N2Pu2Te [I4/mmm]
functional: DFT-r2SCAN
volume magnetization μ0M: 0.96 T
P(EF): 100 %